RhNb2Ta2 in I4/mmm | DFT-r2SCAN | abs. cross section per particle volume (small sphere in water, 400–700 nm): 14 μm²/μm³ | abs. cross section per particle volume (small sphere in water, 700–1350 nm): 2.6 μm²/μm³
Na3Sn4Cl12 in Im-3 | r2SCAN+rVV10 | abs. cross section per particle volume (small sphere in water, 400–700 nm): 0.99 μm²/μm³ | abs. cross section per particle volume (small sphere in water, 700–1350 nm): 0.95 μm²/μm³